First-principles data

[r2SCAN+rVV10] Si-rich a-SiN:H with 13 at.% H (Si52N56H16 model), reaction Si-N + HBr → Si-Br + H-N of one molecule with one Si-N bond, at one 1.74 Å bond picked for a low transition state and for a low product, with the attacked Si bonded to 2 N and 2 Si, and the leaving N to 1 H and 2 Si at angles of 113° and 138° to the bond, in the product (remark: the glass is a bond-switching model; the attacked bond doesn't fully break): internuclear distance r between the attacked silicon and the leaving nitrogen = 1.89 Å, distance between the attacked Si and the Br of the molecule = 2.81 Å, distance between the Br of the molecule and the transferred H = 2.76 Å, distance between the leaving N and the transferred H = 1.03 Å